Calculated properties

## a-InGaZnO4 (low density, 5.53 g/cc), O atom (neighbours Ga at 1.88 Å (which has 3 O), Ga at 1.89 Å (4 O), In at 2.20 Å (5 O); 2.45 Å from the defect) at an O vacancy (charge +1; the missing O was bonded to 2 In and 2 Ga; nearest metals Ga at 1.9 Å, In at 2.1 Å, Ga at 2.5 Å, In at 2.6 Å and Ga at 3.4 Å)
LAK on r2SCAN geometries results
remark: not checked against measurements; a learned potential made the glass; this form is never the stable one in HSE06
¹⁷O a_iso: -48.1 MHz
smallest-magnitude principal component of the oxygen-17 hyperfine interaction: -38.4 MHz
oxygen-17 principal hyperfine parameter A of intermediate magnitude: -38.6 MHz
largest-magnitude principal value of the ¹⁷O hyperfine tensor: -67.3 MHz